Calculated properties

Ti3GaC in Cmmm by DFT (r2SCAN) → lattice constant a 5.798 Å, b-axis lattice constant 12.08 Å, lattice parameter c 4.098 Å
tetragonal Sc<sub>4</sub>IrPd<sub>3</sub> in P4/mmm, neutral Ir-on-Sc antisite (Ir<sub>Sc</sub>) (next to 4 Ir, 4 Pd and 6 Sc), cell size N<sub>atoms</sub> = 32 by N12 → density of states within about 0.4 eV of the Fermi energy 0.703 states/eV per atom
rhombohedral Sc<sub>3</sub>InGaN<sub>5</sub> in R3m, Cd replacing In (Cd<sub>In</sub>), 1/4 substitution by PET-OMat-S (machine-learned potential) → ΔE<sub>sub</sub> 1.17 eV
RhGaSe<sub>3</sub>, Zn replacing Ga (Zn<sub>Ga</sub>) in a sheet, 1/4 substitution by r²SCAN+D3(BJ) → ΔE<sub>sub</sub> 0.85 eV
monoclinic Li<sub>2</sub>BrI in Cm, (010)-oriented surface, film 4.3 angstroms in thickness by DFT (PBEsol) → E<sub>surf</sub> 0.15 J/m^2
hexagonal AuInBi in P6<sub>3</sub>mc, (11-20)-oriented surface, film 6.7 angstroms in thickness by rMS-RPBEl (remark: doubtful) → density of states within about 0.2 eV of the Fermi energy 0.512 states/eV per atom
rhombohedral CdZn<sub>3</sub>Te<sub>4</sub> in R3m, (11-20)-oriented surface, film 4.4 angstroms in thickness by DFT (r2SCAN) → E<sub>surf</sub> 0.23 J/m^2
trigonal Hf<sub>6</sub>CN in P-31c by DFT (r2SCAN) → E<sub>f</sub> -0.77 eV/atom